Simulation summary

HSE06 predicts that orthorhombic Cu5MnSe4 (space group Imma) has a theoretical band gap of 0.0 eV.
r2SCAN gives monoclinic Y2Se3 (space group C2/m) an average volume per atom of 29 Å³ per atom.
r2SCAN predicts that the monoclinic V4ZnSi7(001) surface (space group C2/c) has a surface energy per unit area of 2.0 J m-2.
r²SCAN+U predicts that orthorhombic MnVO4 (space group Cmcm) has a ΔG_OH* of 1.42 eV and an absolute deviation of ΔG_O − ΔG_OH from 1.6 eV of 0.64 eV.
r²SCAN+rVV10 gives the tetragonal YBi2O6(105) surface (space group I4/mmm) (remark: perhaps lowered by a distortion) a surface energy per unit area of 0.8 J m-2.
derived from HSE06, and from the study of self-trapping (r²SCAN+rVV10, with the carrier's self-interaction removed), with any spin-orbit correction predicts that orthorhombic SbC2N2F5 (space group Cmcm) has a theoretical Eg (incl. any SOC shift) − STH level depth of 3.05 eV.
r2SCAN gives the tetragonal BaRhPdInPb(104) surface (space group P4/nmm) a surface energy per unit area of 0.8 J m-2.
r2SCAN predicts that the orthorhombic WO3(010) surface (space group Pmn21) (on: cation) has an energy of adsorption of H2O at a metal or metalloid ion site of -0.93 eV and an adsorption energy difference (H2O minus NH3) at a metal or metalloid cation site of 0.34 eV.
r²SCAN+rVV10 predicts that the trigonal Tl2O(0001) surface (space group P-3m1) has an E_vac − E_VBM of 5.0 eV.
r2SCAN predicts that the monoclinic Ag23CuS8Br8(011) surface (space group Cm) has a surface energy per unit area of 0.2 J m-2.
r2SCAN predicts that rhombohedral CsNa2P11 (space group R32) has a net magnetic moment μ of 0.0 μ_B/atom.
r²SCANh predicts that triclinic Cu16Zn8GeSi8Te15S16 (space group P1) has an E_form of -0.4 eV/atom.
r²SCAN+rVV10 gives orthorhombic CsNaAgSeCl (space group Cmc21) an E_form of -1.3 eV/atom.
r²SCAN+rVV10 predicts that trigonal K2Sc9Te10 (space group P-3m1) has a calculated density of 4.89 g/cc, a decomposition energy (negative if stable) of 37 meV/atom, a cohesive energy Ec of 4.40 eV/atom and a total DOS at the Fermi energy of 0.57 per eV per atom.
r2SCAN predicts that the cubic ThCu4Au(210) surface (space group F-43m) has a surface energy per unit area of 1.7 J m-2.
r2SCAN predicts that monoclinic TiTaVIr3Ge2Bi (space group Cm) has an incompressibility of 182 GPa.
r²SCAN+rVV10 predicts that rhombohedral Ca6N2Te3 (space group R-3c) has a net magnetic moment μ of 0.0 μ_B/atom.
r2SCAN predicts that hexagonal TlSc3Zr2N4 (space group P63/mmc) has an E_form of -1.7 eV/atom.
r2SCAN gives Co4Ga3Ge (space group R-3m) a theoretical band gap of 0.0 eV.
r2SCAN predicts that Heusler Ni2MnSb has an incompressibility of 149 GPa.
r2SCAN gives Mn3Co3Ga2 (space group Pmmm) an average volume per atom of 13 Å³ per atom.
r2SCAN gives tetragonal Y2NiAg2 (space group I4/mmm) an average volume per atom of 20 Å³ per atom.
HSE06 predicts that rhombohedral Ni2SnI6 (space group R3m) has a theoretical band gap of 1.6 eV.
RPBE predicts that monoclinic Ca5Pt2 (space group C2/c) has a RPBE adsorption energy of O of -2.15 eV, a RPBE adsorption energy of OH of -2.08 eV and a RPBE adsorption energy of O relative to that of OH of -0.07 eV.
r²SCAN+rVV10 predicts that orthorhombic LiSbSeS (space group Pnma) has an incompressibility of 34 GPa.
r²SCAN+U gives AuGe7V16O48 (space group P1) a theoretical band gap of 1.0 eV.
r²SCAN, from the Fermi surface gives CsCl-type RhBe an average unscreened plasma frequency of 8.86 eV.
r²SCAN+U predicts that c-In2O3 has a theoretical band gap of 1.7 eV. When In2O3 (Ia-3) is measured, the optical gap is 3.75 eV (undoped).
r²SCAN+rVV10 predicts that the chalcopyrite CuAlS2(110) surface has an E_vac − E_VBM of 5.7 eV.
r²SCAN+U gives tetragonal La4V3SiO16 (space group P-4m2) an E_form of -3.2 eV/atom.
r2SCAN gives the triclinic Y6CdTcSi8O28(011) surface (space group P1) a surface energy per unit area of 1.2 J m-2.
r²SCAN+rVV10 gives monoclinic ZnB2O4 (space group Pc) a theoretical band gap of 5.3 eV.